Computed values

## fluorinated bixbyite In2O3(111), with 10.1 F per nm², recoil ejection of O from the surface, PKA: O with 3 O–In bonds to the surface, depth from topmost atom: 1.27 Å, E$_{PKA}$ = 7.199 eV, direction: outward normal, cell: 1.78 nm², temperature: 0 K, one trajectory
r2SCAN molecular dynamics results
magnetisation integrated within the O's atomic spheres at t = 5.89 fs: 0.00 Bohr magnetons
magnetisation integrated within the O's atomic spheres at t = 12.62 fs: 0.00 Bohr magnetons
magnetisation integrated within the O's atomic spheres at t = 19.97 fs: 0.57 Bohr magnetons
magnetisation integrated within the O's atomic spheres at t = 32.21 fs: 1.25 Bohr magnetons
magnetisation integrated within the O's atomic spheres at t = 47.99 fs: 1.38 Bohr magnetons
magnetisation integrated within the O's atomic spheres at t = 68.99 fs: 1.49 Bohr magnetons

## amorphous HfO$_2$ with 6.7 OH per nm², recoil ejection of O from the surface, PKA: O with 3 O–Hf bonds to the surface, depth from topmost atom: 3.17 Å, E$_{PKA}$ = 12.65 eV, direction: outward normal, cell: 1.19 nm², temperature: 0 K, one trajectory
r2SCAN molecular dynamics results
remark: a learned potential made the glass
magnetisation integrated within the O's atomic spheres at t = 43.98 fs: 1.06 Bohr magnetons
magnetisation integrated within the O's atomic spheres at t = 52.97 fs: 1.11 Bohr magnetons
magnetisation integrated within the O's atomic spheres at t = 61.97 fs: 1.17 Bohr magnetons
magnetisation integrated within the O's atomic spheres at t = 72.47 fs: 1.18 Bohr magnetons
magnetisation integrated within the O's atomic spheres at t = 82.97 fs: 1.18 Bohr magnetons

## reconstructed clean m-ZrO$_2$(001) surface, recoil ejection of O from the surface, outward normal impulse on an outermost oxygen atom bound to the surface via 2 zirconium neighbors, recoil energy 10.22 eV, one trajectory in a 1.07 nm² simulation cell at 0 K
r2SCAN molecular dynamics results
magnetisation integrated within the O's atomic spheres at t = 4.99 fs: 0.00 Bohr magnetons
magnetisation integrated within the O's atomic spheres at t = 10.82 fs: 0.00 Bohr magnetons
magnetisation integrated within the O's atomic spheres at t = 16.99 fs: 0.78 Bohr magnetons
magnetisation integrated within the O's atomic spheres at t = 26.04 fs: 1.01 Bohr magnetons
magnetisation integrated within the O's atomic spheres at t = 37.22 fs: 1.18 Bohr magnetons
magnetisation integrated within the O's atomic spheres at t = 50.97 fs: 1.31 Bohr magnetons